First-principles data

formula; symmetry; system; functional; remark; result
diamond-cubic germanium; -; oxygen interstitial next to a substitutional arsenic dopant, at the measured lattice, charge +1, C1 symmetry, atom: the defect's O, with 2 Ge as neighbours; r²SCAN; -; "ωE (stiffest axis, all other atoms clamped) 811 cm^-1; second-highest vibrational wavenumber from the single-atom partial Hessian (all other atoms frozen) 351 cm^-1; Einstein-oscillator wavenumber ν̃_E for one atom vibrating along its axis of smallest force constant in an otherwise rigid lattice 108 cm^-1"
clean GaAs(110) under +1.5% biaxial strain; -; "reaction PH3(g) → PH2* + H* (dissociative adsorption; PH2 goes to the Ga atom and H to the As atom) at two bonded surface atoms (bare Ga and bare As), 1.39 nm² supercell"; r2SCAN+rVV10; -; "zero-point vibrational contribution to the activation energy out of the adsorbed precursor state -0.11 eV; zero-point vibrational energy (ZPVE) correction to the TS energy, relative to the separated reactants -0.04 eV; ZPE(adsorbed state before reaction) − ZPE(separated reactants) 0.07 eV; ΔZPE of reaction (separated reactants → product) 0.03 eV"
Nb-doped α-Ga2O3 (R-3c) with 3.12% of the Ga sites substituted (1.3×10²¹ cm⁻³); -; neutral dopants in a periodic supercell, undoped r2SCAN lattice parameters, without SOC; HSE06 on r2SCAN geometries; not checked against measurements; "centroid of the lowest minority-spin Nb d-derived conduction-band level above the VBM 7.06 eV; lowest minority-spin conduction-band Nb d level, bottom relative to E_VBM 6.90 eV; maximum energy of the lowest minority-spin Nb d-like conduction-band resonance above E_VBM 7.19 eV; electron filling of the lowest spin-minority Nb d-derived level in the conduction band 0.0 %; localization on Nb of the lowest minority-spin Nb d level in the CB 64 %"
bare W(110); -; C atom (bonded to 3 H and C) of intact adsorbed BuSH, coverage 0.88 per nm²; r2SCAN ΔSCF on r2SCAN+rVV10 geometries; "its lab check passed, but had no case like this; at best metastable, as a reacted form is lower; the hole is probably overscreened in this small cell"; EB(C 1s) (EF = 0, calibrated to one experimental line) 284.95 eV
C_i near the interface of nitrided SiO2 with polar-face 4H-SiC; -; 0.6 Å into the amorphous SiO2 from interface 2, the C face, (000-1), of 4H-SiC against nitrided SiO2, bonded to 1 N + 1 O + 1 Si at charge +2, bonded to 1 N + 1 O + 2 Si at charge -2; TASK; "one site in one model; shallow levels aren't counted; includes a wider rearrangement of the stack"; "favored charge state with the Fermi energy at the 4H-SiC VBM 0.00 e; thermodynamically stable charge state with the Fermi level at the 4H-SiC CBM -1 e"
V_O + F near the interface of a-Al2O3 on a-SiO2; -; depth in a-Al2O3 = 2.1 Å, relative to interface 1; r²SCAN; "one site in one model; shallow levels aren't counted; includes a wider rearrangement of the stack"; "stable charge state q at EF = EV (amorphous Al2O3) 1 e; equilibrium charge state at EF = EC in a-Al2O3 -1 e"
(101)-oriented α-cristobalite SiO2 with a single-silanol surface concentration of 4.9 × 10¹⁴ cm⁻²; -; "surface O atom (bonded to Si, and to Sb of the adsorbate; 0.4 Å below the adsorbate-free surface's top heavy atom) beside the adsorbed product of the step O-H* + SbBr3 → O-SbBr2* + HBr, areal coverage of 0.61 per square nanometer"; PBEsol ΔSCF on r2SCAN+rVV10 geometries; "its lab check passed, but had no case like this; the product may have lower forms; less sure, as electrons probably drifted into a level that the hole pulls down"; "O 1s binding energy (referenced to the vacuum level of the adsorbate-free surface, calibrated to one measured line) 537.06 eV; XPS chemical shift of O 1s from the substrate component -0.88 eV"
second transition state in the aqueous cleavage of the Ti-O bond of Ti(OSiH3)2(OH)-OSiH3 (a cluster model of Ti silicate) by H3PO4; -; "3 further explicit waters, etchant at 1 mol/L, a path on which the metal first binds the new group; at this point: H transfer"; ωB97M-V/SMD//B3LYP-D4; -; "Wiberg bond index of the Ti–O bond to the leaving group 0.44; IAO partial charge of the central Ti 1.48 e; IAO charge on the leaving O -0.93 e"
InSb (F-43m) with O on 3.12% of the Sb sites (4.5×10²⁰ cm⁻³); -; periodic array of neutral dopants, at the undoped r2SCAN+rVV10 lattice, no spin-orbit coupling; TASK on r2SCAN geometries; "not checked against measurements; its carriers are neither clearly free nor bound"; "ΔEV on doping (host-core aligned) -0.079 eV; spectral weight PKm(k) of the valence band edge state 88 %; VBM weight on O 0.9 %"
the reaction Al(CH3)3* → Al(CH3)2* + CH3* on Al/Ir-terminated IrAl(110) precovered with 2.9 PF3 per nm²; -; 1.02 nm² cell; harmonic transition-state theory on rev-vdW-DF2; "this method missed its lab check on clean surfaces' barriers; a bond is so stretched that an adsorbate may be little more than its pieces; no saddle, as the path falls straight to the products"; 300 °C reverse rate constant per site at unit coverages, log10(k/s⁻¹) 6.1
3C-carborundum; F-43m; magnesium incorporated on the silicon sublattice, 3C polytype, charge 0, spin 1, about C3v symmetry, nucleus: Si with 4 C at 1.84 to 1.89 Å, 1.84 Å from the atom with the most spin, mean of 3 alike; PBEsol on HSE06 geometries; -; spin-up minus spin-down electron count in the atom's Voronoi cell 0.004 electrons
vanadium(III) nitride (VN); P-6m2; scandium impurity atoms dissolved, element-rich limits at μi = μi(pure element) or where a vacancy formation energy reaches zero, other compounds neglected; r²SCAN; "this method missed its lab check; this route is in doubt"; "activation energy for V-vacancy-mediated diffusion at equilibrium under V-rich conditions, referenced to the most stable site 6.42 eV; equilibrium Ea for V-vacancy-assisted diffusion from the ground-state site, N-rich 3.71 eV"